At the OFR2 level, InB4Sb5 [Imm2, no. 44] shows a formation energy from the elements of 0.33 eV per atom. At the DFT-PBEsol level, HfMoZn4 [F-43m] shows an atomic volume of 14.5 Å^3/atom. At the r2SCAN+D3(BJ)-ATM level, TiZrSi2O8 [C222, no. 21] shows an atomic volume of 10.6 Å^3/atom. At the SevenNet-0 (machine-learned potential) level, LiK3Rb2O2Te [Pmm2, no. 25] shows a VRH shear modulus G of 6.41 GPa, a Young's modulus (Voigt–Reuss–Hill average) of 17.38 GPa, a VRH Poisson's ratio of 0.355, a speed of sound (longitudinal, polycrystalline) of 3.229 km s⁻¹, a polycrystalline transverse sound velocity of 1.530 km s⁻¹ and a Debye temperature derived from elastic moduli of 163.8 K. At the DFT-r2SCAN level, InScN2 [P2/m, no. 10] shows a bulk modulus B of 198 GPa. At the DFT (LDA) level, Ga6AlSb7 [R3m] shows a formation energy from the elements of -0.16 eV per atom. At the PET-OMat-S (machine-learned potential) level, Mg4RbP2Sb [P4/mmm, no. 123] shows a bulk modulus B of 26 GPa. At the DFT-HSE06 level, Y2SbTe [P4/mmm] shows a lowest zone-centre optic mode frequency (negative when imaginary) of 55.93 1/cm. According to TM, VRuSi [I4mm] has an atomic volume of 12.7 Å^3/atom. At the DFT-PBEsol level, PbCa3S4 [P4/mmm, no. 123] (at 6 GPa) shows an atomic volume of 21.5 Å^3/atom. According to PET-OMAD-S (machine-learned potential), B2AsP [Cm, no. 8] has an atomic volume of 12.6 Å^3/atom. At the GFN1-xTB (tight binding) level, Al4NAs3 [Pmm2, no. 25] shows a lowest zone-centre optic mode frequency (negative when imaginary) of 44.30 1/cm.